rev-vdW-DF2//r2SCAN+rVV10 predicts that the reaction O-Al(OiPr)2* + H2O → O-Al(OH)(OiPr)* + iPrOH (co-reactant's ligand exchange; following O-H* + Al(OiPr)3 → O-Al(OiPr)2* + iPrOH; the grafted Al is bonded to one O and one OH of the surface) on α-cristobalite SiO<sub>2</sub>(101) surface with 4.9 single silanol groups/nm² (calculated in a cell of 1.63 square nanometers) (remark: r2SCAN+rVV10 missed its lab check on barriers) has an E(TS) − E(adsorbed reactants) of 0.30 eV, an energy of the transition state with respect to the infinitely separated reactants of -0.74 eV and an E(TS) − E(adsorbed products) of 0.09 eV.
rev-vdW-DF2//r2SCAN+rVV10 predicts that the etch step (*Si)2SiI2 + I(g) → (*Si)SiI3 + *Si• (I• breaking the Si-Si back bond; once the site has reacted with 1 HI) on (111) surface of silicon with one H atop every top-layer Si atom (simulation cell with a 1.15 nm² cross-section parallel to the surface) (remark: r2SCAN+rVV10 missed its lab check on barriers; a barrierless path may exist; a lower path may exist; its electronic state is in doubt; semilocal DFT tends to lower or remove radicals' barriers; the path was followed in a higher electronic state) has a forward activation barrier starting from the adsorbed reactant of 0.53 eV and a reverse barrier of 0.33 eV.
HSE06-D3(BJ)//r2SCAN+rVV10 predicts that the etch step (*Ge)GeHF2 + HF(g) → *GeH + GeHF3(g) (HF breaking the last Ge-Ge back bond) on Ge(111):H (1 H per top Ge) (computational cell spanning 1.25 nm² in the surface plane) (remark: r2SCAN+rVV10 missed its lab check on barriers) has an E(TS) − E(adsorbed reactants) of 2.01 eV, an E<sub>TS</sub> (relative to separated reactants) of 1.67 eV and an E(TS) − E(adsorbed products) of 1.67 eV.
HSE06-D3(BJ)//r2SCAN+rVV10 gives the etch step (*N)ZrF3 + HF(g) → *NH + ZrF4(g) (HF breaking the last Zr-N back bond; once the site has reacted with 2 HF; Zr in place of the reacting Si atom; the site also has a dative bond to *NH2) on β-Si<sub>3</sub>N<sub>4</sub>(0001) with NH<sub>2</sub> and NH coverages of 6.0 and 6.0 nm⁻² (computational cell spanning 1.50 nm² in the surface plane) (remark: r2SCAN+rVV10 missed its lab check on barriers) an E(TS) − E(adsorbed reactants) of 1.22 eV.